Computed values

Q: What does r2SCAN give for Zr5HfP6 (#12)?
A: The EFG Vzz (Hf) is 0.40 ×10²¹ V/m², the hafnium electric field gradient (EFG) asymmetry parameter is 0.42, the magnitude of CQ(Hf) is 32.6 MHz and the highest ν_NQR(Hf) is 6.86 MHz.

Task: estimate the r2SCAN+rVV10 result for CsGd2CuTeS3 (Cmcm).
Answer: EFG Vzz (Te) -7.39 ×10²¹ V/m² and tellurium electric field gradient (EFG) asymmetry parameter 0.15

Q: What does r2SCAN+rVV10 give for SnP2Se6 (#146)?
A: The EFG Vzz (Sn) is -1.02 ×10²¹ V/m² and the tin electric field gradient (EFG) asymmetry parameter is 0.00.

Task: estimate the r2SCAN+rVV10 result for Al2GaRbI8 (#147).
Answer: EFG Vzz (Rb) 0.165 ×10²¹ V/m², rubidium electric field gradient (EFG) asymmetry parameter 0.00, magnitude of CQ(Rb) 0.534 MHz, highest ν_NQR(Rb) 0.267 MHz, EFG Vzz (Ga) -0.47 ×10²¹ V/m² and gallium electric field gradient (EFG) asymmetry parameter 0.00

Q: What does r2SCAN give for RhLaTe (#194)?
A: The EFG Vzz (Te) is -14.4 ×10²¹ V/m² and the tellurium electric field gradient (EFG) asymmetry parameter is 0.00.

Task: estimate the r2SCAN result for Pd6La2SiB (#166).
Answer: EFG Vzz (La) -0.32 ×10²¹ V/m², lanthanum electric field gradient (EFG) asymmetry parameter 0.00, magnitude of CQ(La) 1.59 MHz, highest ν_NQR(La) 0.341 MHz, EFG Vzz (Pd) 10.3 ×10²¹ V/m² and palladium electric field gradient (EFG) asymmetry parameter 0.69

Q: What does r2SCAN+U give for TaTi3O8 (#3)?
A: The EFG Vzz (Ta) is 16.9 ×10²¹ V/m², the tantalum electric field gradient (EFG) asymmetry parameter is 0.73, the magnitude of CQ(Ta) is 1299 MHz and the highest ν_NQR(Ta) is 262 MHz.

Task: estimate the r2SCAN result for Cu2KRbF8 (#82).
Answer: EFG Vzz (Rb) -1.60 ×10²¹ V/m², rubidium electric field gradient (EFG) asymmetry parameter 0.00, magnitude of CQ(Rb) 5.18 MHz, highest ν_NQR(Rb) 2.59 MHz, EFG Vzz (K) -0.42 ×10²¹ V/m² and potassium electric field gradient (EFG) asymmetry parameter 0.00

Q: What does r2SCAN give for Nb5Al3B (P63/mcm)?
A: The EFG Vzz (Al) is -2.20 ×10²¹ V/m², the aluminum electric field gradient (EFG) asymmetry parameter is 0.60, the magnitude of CQ(Al) is 7.81 MHz, the highest ν_NQR(Al) is 2.21 MHz, the EFG Vzz (B) is 0.54 ×10²¹ V/m² and the boron electric field gradient (EFG) asymmetry parameter is 0.00.

Task: estimate the r2SCAN result for Au2CdF12 (#15).
Answer: EFG Vzz (Cd) -3.48 ×10²¹ V/m² and cadmium electric field gradient (EFG) asymmetry parameter 0.22

Task: estimate the r2SCAN+rVV10 result for Y2CaO2 (#139).
Answer: EFG Vzz (Ca) -2.47 ×10²¹ V/m², calcium electric field gradient (EFG) asymmetry parameter 0.00, magnitude of CQ(Ca) 2.43 MHz, highest ν_NQR(Ca) 0.521 MHz, EFG Vzz (Y) 2.36 ×10²¹ V/m² and yttrium electric field gradient (EFG) asymmetry parameter 0.00

Task: estimate the r2SCAN result for HfPbSr2O6 (#14).
Answer: EFG Vzz (Sr) -4.86 ×10²¹ V/m², strontium electric field gradient (EFG) asymmetry parameter 0.35, magnitude of CQ(Sr) 35.8 MHz, highest ν_NQR(Sr) 5.91 MHz, EFG Vzz (Pb) 2.77 ×10²¹ V/m² and lead electric field gradient (EFG) asymmetry parameter 0.69

Q: What does r2SCAN give for Sc2ZrIr9 (P4/mmm)?
A: The EFG Vzz (Zr) is -0.56 ×10²¹ V/m², the zirconium electric field gradient (EFG) asymmetry parameter is 0.00, the magnitude of CQ(Zr) is 2.37 MHz and the highest ν_NQR(Zr) is 0.710 MHz.

Q: What does r2SCAN+rVV10 give for SnSc2Tl2Se6 (#12)?
A: The EFG Vzz (Sn) is -2.92 ×10²¹ V/m² and the tin electric field gradient (EFG) asymmetry parameter is 0.50.

Task: estimate the r2SCAN result for PbSrSiO4 (#19).
Answer: EFG Vzz (Si) -1.31 ×10²¹ V/m² and silicon electric field gradient (EFG) asymmetry parameter 0.78

Task: estimate the r2SCAN+U+rVV10 result for MnK4Br6 (#167).
Answer: EFG Vzz (Mn) -0.041 ×10²¹ V/m², manganese electric field gradient (EFG) asymmetry parameter 0.00, magnitude of CQ(Mn) 0.325 MHz, highest ν_NQR(Mn) 0.098 MHz, EFG Vzz (Br) 10.5 ×10²¹ V/m² and bromine electric field gradient (EFG) asymmetry parameter 0.26

Task: estimate the r2SCAN result for GaAu6Ba (#166).
Answer: EFG Vzz (Ba) -6.41 ×10²¹ V/m², barium electric field gradient (EFG) asymmetry parameter 0.00, magnitude of CQ(Ba) 36.6 MHz, highest ν_NQR(Ba) 18.3 MHz, EFG Vzz (Ga) 15.1 ×10²¹ V/m² and gallium electric field gradient (EFG) asymmetry parameter 0.00

Task: estimate the r2SCAN+rVV10 result for ZrPbTl2S4 (#15).
Answer: EFG Vzz (Tl) -6.58 ×10²¹ V/m², thallium electric field gradient (EFG) asymmetry parameter 0.95, EFG Vzz (Pb) 3.91 ×10²¹ V/m², lead electric field gradient (EFG) asymmetry parameter 0.29, EFG Vzz (Zr) 0.65 ×10²¹ V/m² and zirconium electric field gradient (EFG) asymmetry parameter 0.06

Q: What does r2SCAN give for Al3Au5Sr (#63)?
A: The EFG Vzz (Sr) is 1.47 ×10²¹ V/m², the strontium electric field gradient (EFG) asymmetry parameter is 0.59, the magnitude of CQ(Sr) is 10.9 MHz and the highest ν_NQR(Sr) is 1.76 MHz.

Q: What does r2SCAN+rVV10 give for La4GeAs2Se (#10)?
A: The EFG Vzz (Ge) is 1.73 ×10²¹ V/m², the germanium electric field gradient (EFG) asymmetry parameter is 0.87, the magnitude of CQ(Ge) is 8.20 MHz, the highest ν_NQR(Ge) is 1.28 MHz, the EFG Vzz (Se) is -2.09 ×10²¹ V/m² and the selenium electric field gradient (EFG) asymmetry parameter is 0.30.

Q: What does r2SCAN give for In4ZnSr (#63)?
A: The EFG Vzz (Sr) is -1.20 ×10²¹ V/m², the strontium electric field gradient (EFG) asymmetry parameter is 0.67, the magnitude of CQ(Sr) is 8.85 MHz, the highest ν_NQR(Sr) is 1.42 MHz, the EFG Vzz (Zn) is 0.16 ×10²¹ V/m² and the zinc electric field gradient (EFG) asymmetry parameter is 0.29.

Q: What does r2SCAN give for TiTlCs2OF5 (#107)?
A: The EFG Vzz (Cs) is 2.97 ×10²¹ V/m², the cesium electric field gradient (EFG) asymmetry parameter is 0.01, the magnitude of CQ(Cs) is 0.246 MHz, the highest ν_NQR(Cs) is 0.053 MHz, the EFG Vzz (Tl) is -10.1 ×10²¹ V/m² and the thallium electric field gradient (EFG) asymmetry parameter is 0.00.

Task: estimate the r2SCAN result for Pt2RuY5 (#55).
Answer: EFG Vzz (Ru) -12.4 ×10²¹ V/m², ruthenium electric field gradient (EFG) asymmetry parameter 0.14, magnitude of CQ(Ru) 138 MHz and highest ν_NQR(Ru) 41.3 MHz

Q: What does r2SCAN+rVV10 give for LaTlSiSe4 (#11)?
A: The EFG Vzz (Si) is -0.95 ×10²¹ V/m² and the silicon electric field gradient (EFG) asymmetry parameter is 0.45.